Computed values

With r²SCAN, we obtain for substitutional Hg on the Ga site (site 1 of 5) in triclinic Al2 As5 Ga5 Sb2 (space group P1) (1 in 10) an a-axis length of 4.083 Å, a unit-cell parameter b of 9.273 Å, a lattice constant c of 10.14 Å, an average bond length at the dopant site (4 nearest neighbors) of 2.626 Å and a relative change in mean atomic volume of 1.288 %.